DFT results

[rVV10] Hf2Ti2Se5Te3 in Pm, sheet, 2 layers: energy of cleavage = 0.41 J m⁻²
[HSE] Ag2Cu7 in C2/m, neutral Cu vacancy (next to 4 Ag and 7 Cu), 27-atom cell, Ag-rich (remark: doubtful: it includes the strain energy of another functional's geometry): E_f = 0.73 eV
[GGA-PBEsol] intermetallic NiZn13 in C2/m (remark: without LO-TO splitting): ω_max(Γ) = 251 cm-1
[HISS] Ca4IrCu in C2/c, (001) surface, 10.6 Å film: workfunction = 2.75 eV
[r²SCAN] intermetallic TaNb2Mo3 in Pmma, neutral antisite tantalum on the molybdenum sublattice (site 2 of 3), supercell of 24 atoms: electronic density of states near the Fermi level (within about 0.4 eV) = 0.772 states/eV per atom
[GGA-PBEsol] cerium ruthenium germanide CeRu2Ge2 in I4/mmm, neutral cerium monovacancy, supercell of 25 atoms: electronic density of states near the Fermi level (within about 0.4 eV) = 1.531 states/eV per atom, spin polarisation near the Fermi level = 35.12 %, largest on-site spin moment = 0.486 Bohr magnetons
[r²SCAN] intermetallic AgCuGa4(101) slab in P4/mmm, thickness t = 3.4 Å: workfunction = 4.38 eV
[optPBE-vdW] intermetallic Co3Ni5 in Pmm2, neutral nickel monovacancy (site 2 of 5), 32-atom supercell, Co-rich conditions (remark: doubtful: it includes the strain energy of another functional's geometry): E_f = 1.17 eV
[TASK] beta-divanadium pentoxide, lead substituting for vanadium (4-fold site), on 1 of 8 sublattice sites: total magnetization of the cell = 1 Bohr magnetons, largest on-site spin moment = 0.681 Bohr magnetons
[r²SCAN] calcium pyrotantalate in C2/m, molybdenum substituting for tantalum, on 1 of 6 sublattice sites: total magnetization of the cell = 1 Bohr magnetons
[HSE] rubidium chromium oxide Rb3CrO8 in I-42m, manganese substituting for chromium, on 1 of 4 sublattice sites: theoretical largest Eg near the Fermi energy = 2.098 eV, theoretical electronic gap between occupied and empty levels = 2.098 eV, total magnetization of the cell = 5 Bohr magnetons, largest on-site spin moment = 3.039 Bohr magnetons
[HSE] ScAuZnAl, (110) film, about 9 Å thick, with Li for the outermost Zn: workfunction = 3.27 eV